First-principles data

(101) surface of α-cristobalite SiO2 with a single-silanol density of 4.9 nm⁻², O atom (in Cl3H2HfO3Zr; bonded to H and Hf; accepting an H bond from O) of the adsorbed product of the step Hf-O-H* + ZrCl4 → Hf-O-ZrCl3* + HCl (earlier: HfCl4 binds at O-H and loses Cl as HCl, then H2O replaces the grafted group's Cl with OH, releasing HCl (three times)), coverage 0.61 per nm²; PBEsol ΔSCF on r²SCAN+rVV10 geometries (remark: its lab check passed, but had no case like this; the product may have lower forms); O 1s binding energy (referenced to the vacuum level of the adsorbate-free surface, calibrated to one measured line): 538.19 eV; binding energy offset of the oxygen 1s photoemission peak from the substrate's own peak: 0.25 eV